Calculations on FeGa5 [I4/mcm] with HSE12 yield a density of states within about 0.4 eV of the Fermi energy of 0.315 states/eV per atom, a near-EF spin polarization of -29.09 % and a highest spin magnetic moment among all atomic sites of 2.917 Bohr magnetons.
With DFT (PBEsol), we obtain for GaCo₆Fe₅ [No. 65] (shear strain of +1.5% between the [001] and [010] directions) a density of states within about 0.4 eV of the Fermi energy of 0.768 states/eV per atom, a near-EF spin polarization of -57.48 %, a highest spin magnetic moment among all atomic sites of 2.777 Bohr magnetons, a ΔE vs. the undeformed cell of 1.184 meV per atom and a shear stress of 2.270 GPa.
Calculations on Pb₄CaBa [No. 62] (+4.5% isotropic strain within the (010) plane) with DFT (r2SCAN) yield a density of states within about 0.4 eV of the Fermi energy of 0.500 states/eV per atom, a ΔE vs. the undeformed cell of 21.72 meV per atom and a mean in-plane normal stress in the tension-positive convention of 1.906 GPa.
Calculations on CrZr₂HfC₄ [No. 1] (Cm ordered phase) with hybrid DFT (HSE06) yield a density of states within about 0.4 eV of the Fermi energy of 0.191 states/eV per atom, a near-EF spin polarization of 52.05 % and a highest spin magnetic moment among all atomic sites of 2.467 Bohr magnetons.
With DFT (r2SCAN), we obtain for Zn₂AuPd₅Ca₈ [No. 42] (50% unlike-species pairs, Fmm2 ordering) a density of states within about 0.4 eV of the Fermi energy of 0.445 states/eV per atom and an energy relative to the Fmm2 ordering with 33% unlike pairs of 15.94 meV per atom.
Calculations on SnIn₂Se [No. 38] with BEEF-vdW (remark: doubtful) yield a density of states within about 0.4 eV of the Fermi energy of 0.312 states/eV per atom.
Calculations on Sn₂Co₃Ni₆Pd [No. 164] with PBEsol+SOC yield a density of states within about 0.4 eV of the Fermi energy of 1.378 states/eV per atom, a highest spin magnetic moment among all atomic sites of 1.735 Bohr magnetons and a largest single-atom μ_orb (magnitude) of 0.130 Bohr magnetons.
Calculations on C14 Cr₂Ti (-3% isotropic strain within the (0001) plane) with MS1 yield a density of states within about 0.4 eV of the Fermi energy of 0.756 states/eV per atom, a ΔE vs. the undeformed cell of 25.25 meV per atom and a mean in-plane normal stress in the tension-positive convention of -9.692 GPa.
Calculations on BGa2Sb3As6 [P3m1] with rev-vdW-DF2 yield a density of states within about 0.4 eV of the Fermi energy of 0.301 states/eV per atom.
With hybrid DFT (HSE06), we obtain for In₃AgAu₂Y₂Ca [No. 46] a density of states within about 0.4 eV of the Fermi energy of 0.383 states/eV per atom.
With BEEF-vdW, we obtain for W₃TiSi₂C₆ [No. 156] (remark: doubtful: the average over energy may be far from the value at the Fermi level itself, and can even change the other way) a density of states within about 0.4 eV of the Fermi energy of 0.395 states/eV per atom.
With WC, we obtain for GaBiAg₂Se₄ [No. 2] (C2/m ordered phase) a density of states within about 0.4 eV of the Fermi energy of 0.251 states/eV per atom.
With DFT (LDA), we obtain for Pb₅Si₈C [No. 160] a density of states within about 0.4 eV of the Fermi energy of 0.405 states/eV per atom.
Calculations on Co₈MoNb₂Ta [No. 156] (at a pressure of 5 GPa) with HISS (remark: doubtful: the cell isn't fully relaxed) yield a density of states within about 0.4 eV of the Fermi energy of 0.402 states/eV per atom, a near-EF spin polarization of 1.78 % and a highest spin magnetic moment among all atomic sites of 2.173 Bohr magnetons.
Calculations on GaAl₂In₃N₅Sb [No. 8] with DFT (PBEsol) (remark: doubtful) yield a density of states within about 0.4 eV of the Fermi energy of 0.193 states/eV per atom.
Calculations on Mo₂V₄Zr₂Si₃Ge [No. 5] with DFT (PBEsol) yield a density of states within about 0.4 eV of the Fermi energy of 0.950 states/eV per atom.